First-principles data

* InGaZnO4 (amorphous, low density, 4.75 g/cm³), O atom (bonded to 2 Ga and 1 Zn; 3.07 Å from the defect) at interstitial H (charge -1; as a hydroxyl; nearest metals Ga at 2.4 Å, Ga at 2.5 Å, Zn at 2.5 Å, Zn at 3.2 Å and In at 3.4 Å): HSE06 on r2SCAN geometries (remark: such values missed their lab check; a learned potential made the glass; metals trap two of the electrons, and in HSE06 such forms are almost never as stable as charge +1; includes a lasting rearrangement of the glass) ¹⁷O NMR quadrupolar coupling parameter C_Q 5.36 MHz